Computed values

## Sc2WO6 in P42/mnm, C on the O site (C_O), lattice site 8j, frac. coords. 0.31 0.31 0.35, grown under conditions where the defect forms most readily
r2SCAN with HSE06 band edges results
remark: further charges may be stable
formation energy with Fermi level at valence band top (charge +2): -0.39 eV

## double perovskite tricalcium tungstate, W antisite on the Ca site (W_Ca), 2a site at x = 0, y = 0, z = 0, growth conditions giving the lowest defect formation energy
r2SCAN with HSE06 band edges results
formation energy with Fermi level at valence band top (charge -2): 11.49 eV

## dimagnesium silicate (Mg2SiO4) in P-3m1, Mg self-interstitial (Mg_i), at the defect's most favorable μ limit
r2SCAN with HSE06 band edges results
remark: further charges may be stable
formation energy with Fermi level at valence band top (charge +2): -6.07 eV

## α-lanthanum metaborate, Ge on the B site (Ge_B), 8f position, fractional coordinates 0.23, 0.43, 0.08, synthesis conditions most favouring the defect
r2SCAN with HSE06 band edges results
formation energy with Fermi level at valence band top (charge +1): -1.97 eV

## δ-tungstia, Mo on the W site (Mo_W), 2i, frac. coords. 0.26 0.03 0.78, growth conditions minimizing the defect's E_form
r2SCAN with HSE06 band edges results
formation energy with Fermi level at valence band top (charge 0): 0.06 eV
formation energy with Fermi level at valence band top (charge -1): 3.27 eV

## ScTiSbO6 in P-31c, Sb antisite on the Ti site (Sb_Ti), at the defect's most favorable μ limit
r2SCAN with HSE06 band edges results
remark: further charges may be stable
formation energy with Fermi level at valence band top (charge 0): 0.83 eV

## Ba2Bi2O7 in Imma, Ba self-interstitial (Ba_i), in equilibrium with the host's decomposition products
r2SCAN with HSE06 band edges results
remark: further charges may be stable
formation energy with Fermi level at valence band top (charge +2): 1.21 eV

## Sr3O(CO4) in I4/mcm, Cl on the O site (Cl_O), 16l site at (0.12, 0.62, 0.33), under the defect's most favorable growth conditions
r2SCAN with HSE06 band edges results
formation energy with Fermi level at valence band top (charge +1): -1.12 eV